{"compound": "Si(100)-(2×1), with one H on each dimer atom versus amorphous SiO2 with 4.1 OH per nm²", "system": "initial uptake of (cyclopentadienyl)tris(dimethylamido)hafnium with no inhibitor, precursor at 10 Pa", "method": "transition-state theory on r2SCAN+rVV10 (no better than guessing on published processes)", "remark": "this method missed its lab check on sticking probabilities; first steps on ideal surfaces, not a film's selectivity; one patch of a glass that a learned potential made; the slab has a lower form; this approach missed its lab check on selectivity", "base-10 logarithm of the ratio of uptake rates on H-passivated Si versus SiO2 at 150 °C": -6.3, "base-10 logarithm of the ratio of uptake rates on H-passivated Si versus SiO2 at 250 °C": -6.3, "base-10 logarithm of the ratio of uptake rates on H-passivated Si versus SiO2 at 350 °C": -6.3}